Simulation summary

TaNbC2 in P63/mmc; r2SCAN; heat of formation -0.62 eV per atom
triclinic Al18Zn7Mo9MgGe in P1; r2SCAN; heat of formation -0.12 eV per atom
triclinic EuMg3B8F32 in P-1; r2SCAN+rVV10; heat of formation -3.33 eV per atom
orthorhombic Mo2W2Si8H in Cmm2, ISPIN = 1; r2SCAN; heat of formation -0.24 eV per atom
monoclinic CdCu2GeTeS3 in Cm; r2SCAN+rVV10; heat of formation -0.41 eV per atom
tetragonal CoMn in P4/mmm; PBEsol; heat of formation -0.07 eV per atom
tetragonal Hf6Sc2Ba9O23F2 in I4/mmm; r2SCAN; heat of formation -3.64 eV per atom
tetragonal Al4GaMg7Cu4Se16 in P-4; r2SCAN; heat of formation -1.01 eV per atom
trigonal Al2InF9 in P321; r2SCAN; heat of formation -3.49 eV per atom
rhombohedral Y2TeSe2 in R-3m; r2SCAN; heat of formation -1.96 eV per atom
cubic In2Zr6N in Fm-3m; r2SCAN; heat of formation -0.64 eV per atom
tetragonal Al16HgNi31Hf16 in I-4m2; r2SCAN; heat of formation -0.60 eV per atom
cubic ordered GaSb0.125As0.875 in F-43m; r2SCAN; heat of formation -0.41 eV per atom
CuZn6Be6InS14 in R3; r2SCANh; heat of formation -1.01 eV per atom
tetragonal RhSr in I41/amd; r2SCAN; heat of formation -0.23 eV per atom
trigonal MoHf2C3 in P-3m1, ISPIN = 1; r2SCAN; heat of formation -0.71 eV per atom